Computed values

Sc4Ru2ZnGa (R-3m), Sn substituting for Zn, 1 in 4 by MACE-MPA-0 (machine-learned potential) => substitution energy E$_{sub}$ -0.19 eV
In$_7$GaSe$_4$S$_4$ (P1, #1), $\mathrm{Vac_{In}}^{0}$ (site 2 of 7), 32-atom supercell, elemental reference states by r2SCAN+D3(BJ) (remark: doubtful: it includes the strain energy of another functional's geometry) => formation enthalpy 2.85 eV
Co6BSi2 (P-62m), neutral Si vacancy, 27-atom cell by PBEsol+DMFT => largest long-lived d-shell local moment in the paramagnetic state 0.562 μ_B, maximum instantaneous local moment of a d shell 1.509 μ_B
Zr5Te4 (I4/m), Ru substituting for Zr (12-fold site), 1 in 15 by r2SCAN => density of states within about 0.4 eV of the Fermi energy 0.607 states/eV per atom
NbMo$_3$Se$_7$Te (P1, #1), $\mathrm{Al_{Mo}}$ (next to 5 Se and 1 Te), site fraction 1/6 by r2SCAN+D3(BJ) => substitution energy E$_{sub}$ 2.44 eV
beta-InSe (P63/mmc), Ir substituting for In, 1 in 16 by HSE06+D3(BJ) => computed E$_{LUMO}$ − E$_{HOMO}$ 0.000 eV
LaSO (Cmce, #64), (110) surface, 8.0 Å thick film by LDA => electron affinity 2.05 eV
Pd2AsTe (P21/c), (001) surface, 8.6 Å film by PBEsol => density of states within about 0.2 eV of the Fermi energy 0.499 states/eV per atom
Ni3Sn-type Ti$_3$In, $\mathrm{W_{Ti}}$, site fraction 1/18 by PBEsol => density of states within about 0.4 eV of the Fermi energy 1.207 states/eV per atom
FeCo$_3$B$_4$ (Cm, #8) by r2SCAN => net spin moment 0.16 Bohr magnetons per atom
InScO3 (R3m), (11-20) surface, 5.1 Å film by r2SCAN => mean NN distance 2.000 Å, height difference between the highest and lowest nuclei in the film 4.512 Å, minimum nearest-neighbour distance 1.897 Å
M-fergusonite LuNbO$_4$, (010) surface, 5.4 Å thick film by HSE06 => computed bandgap energy 5.64 eV